crystal & symmetry & method & centre wavenumber of the strongest Raman band [cm⁻¹] & percentage of the total Raman spectral area in the strongest line & Raman scattering efficiency of the most intense mode [×10⁻⁹ per cm per sr] & Raman scattering efficiency dS/dΩ summed over all modes [×10⁻⁹ per cm per sr] & average electronic dielectric constant \\
\hline
Cd5TeS4 & I-4m2 & r²SCAN+rVV10 and r²SCAN & 136 & 29 & 310 & 1100 & 6.03 \\
S3 Se1 Si2 & No. 8 & r²SCAN+rVV10 and r²SCAN & 389 & 38 & 630 & 1600 & 4.11 \\
strontium magnesium vanadium oxide (SrMg2V2O8) & No. 110 & r²SCAN & 901 & 22 & 120 & 550 & 3.55 \\
aluminum tin oxide (Al2SnO4) & No. 40 & r²SCAN & 107 & 38 & 120 & 310 & 3.46 \\